Computed values

Within r2SCAN meta-GGA, ScIr6Si4 (space group P-6m2) is found to have a reflectivity (450 nm) of 44 %, a reflectivity (550 nm) of 49 %, a reflectivity (633 nm) of 53 % and a reflectivity (650 nm) of 53 %.
Ba2SbAs2 (space group P4/mbm) was studied in r2SCAN+rVV10, where its reflectivity (450 nm) equals 43 %, its reflectivity (550 nm) equals 44 %, its reflectivity (633 nm) equals 40 % and its reflectivity (650 nm) equals 40 %.
NdNiGe2 (space group Cmcm) was studied in r2SCAN meta-GGA, where its reflectivity (450 nm) equals 47 %, its reflectivity (550 nm) equals 46 %, its reflectivity (633 nm) equals 49 % and its reflectivity (650 nm) equals 49 %.
Within r2SCAN meta-GGA, hexagonal ZrP (space group P63/mmc) is found to have a reflectivity (450 nm) of 41 %, a reflectivity (550 nm) of 51 %, a reflectivity (633 nm) of 54 % and a reflectivity (650 nm) of 54 %.
Within r2SCAN meta-GGA, SrPtZnGa (space group R3m) is found to have a reflectivity (450 nm) of 46 %, a reflectivity (550 nm) of 66 %, a reflectivity (633 nm) of 69 % and a reflectivity (650 nm) of 69 %.
Within r2SCAN meta-GGA, MgZrRuRh (space group P4mm) is found to have a reflectivity (450 nm) of 46 %, a reflectivity (550 nm) of 48 %, a reflectivity (633 nm) of 47 % and a reflectivity (650 nm) of 48 %.
Within r2SCAN meta-GGA, Sc6In2O (space group Fm-3m) is found to have a reflectivity (450 nm) of 40 %, a reflectivity (550 nm) of 53 %, a reflectivity (633 nm) of 50 % and a reflectivity (650 nm) of 50 %.
Within r2SCAN meta-GGA, ScMgNi (space group Cmcm) is found to have a reflectivity (450 nm) of 56 %, a reflectivity (550 nm) of 60 %, a reflectivity (633 nm) of 64 % and a reflectivity (650 nm) of 64 %.